Simulation summary

crystal  space group  method  shear modulus [GPa]  Young's modulus [GPa]
MnGaO₃  P-1, No. 2  r²SCAN  89  232
KVO₃  Pbcn, No. 60  r²SCAN  14  36
aurostibite (AuSb₂)  -  r²SCAN  30  79
Li₃SiTe₃  P-31m, No. 162  r2SCAN+rVV10  7  19
SnGe4Si5  I-4  r²SCAN  58  141
NiZnAs  F-43m, No. 216  r2SCAN+rVV10  32  88
InZr₄N₃  P6₃/mmc, No. 194  r²SCAN  113  281
Li₃TaO₄  P2/c, No. 13  r²SCAN  64  158
Zr₃O  R-3, No. 148  r²SCAN  64  168
Cu₂ZnO₄  Fd-3m, No. 227  r²SCAN  70  186
BeAl2SiO6  P21/c  r²SCAN  141  346
RhPt₂  I4/mmm, No. 139  r2SCAN+rVV10  101  269
MoPt3  C2/m  r²SCAN  126  330
GdHf₆NbO₁₆  P1, No. 1  r²SCAN  75  195
PbO₂  Pnma, No. 62  r²SCAN  31  74
Nd₆ThSe₈  Fm-3m, No. 225  r²SCAN  35  89
ordered CaTe₀.₂S₀.₈  R-3m, No. 166  r²SCAN  39  95
Li₂ZrSnS₄  P2/c, No. 13  r2SCAN+D3  27  67
AlSi₂B₄O₅N₄(OH)  P-1, No. 2  r²SCAN  50  122
NiCu₂Al₃  P-3m1, No. 164  r²SCAN  68  178
Hf9Si8N16  C2/m  r²SCAN  89  228
GdSb₁₇As₆TeS₃₅  P1, No. 1  r2SCAN+rVV10  15  37
MgIrGe  Pnma, No. 62  r²SCAN  49  132
Ba₂PdGa  P2₁/m, No. 11  r²SCAN  6  17
NiPdSi  Pnma  r²SCAN  66  178
Ti₁₃Rh₄Pt₁₅N₆  Pm-3m, No. 221  GGA-PBEsol  117  306
V₁₅OsB₁₆  Pmm2, No. 25  r²SCAN  242  570
CaZnGe  P6₃/mmc, No. 194  GGA-PBEsol  43  103
Pr7SBr12  R-3  r2SCAN+rVV10  15  39
Ba₃SnP₃  P2₁/c, No. 14  r2SCAN+rVV10  23  58
NiAu2Tl3Bi3  P-62m  r²SCAN  17  45
Na3TaP2  Ibam  r2SCAN+rVV10  20  50